Computed values

TiMoSSe3 in P3m1, on the lattice of WMoSSe3 / LDA / density of states within about 0.2 eV of the Fermi level 0.249 states/eV per atom
NbMoPt6 in #187, -1% [0001] uniaxial strain / optB88-vdW / density of states within about 0.2 eV of the Fermi level 0.622 states/eV per atom / energy relative to the unstrained cell 1.652 meV/atom / uniaxial stress, positive in tension -3.172 GPa
CaCuP in #194, +1.5% [0001] uniaxial strain / r2SCAN / density of states within about 0.2 eV of the Fermi level 0.125 states/eV per atom / energy relative to the unstrained cell 1.266 meV/atom / uniaxial stress, positive in tension 1.423 GPa
CoPdGe2 in #4, (001) in-plane biaxial strain of -3%, no out-of-plane cell relaxation / vdW-DF-cx / density of states within about 0.2 eV of the Fermi level 0.510 states/eV per atom